Simulation summary

Crystal & System & Theory & Remark & E_form from 0.375 perovskite-type BaTiO3 and 0.625 perovskite-type CaTiO3 [meV per formula unit] \\
\hline
perovskite BaTiO3 with 5 Ba replaced by Ca in a supercell of 8 formula units & a single unstressed quasi-random cell & r2SCAN+rVV10 & not checked against measurements; the perovskite cell's tilts and polarity may come from its cation order & 163.2 \\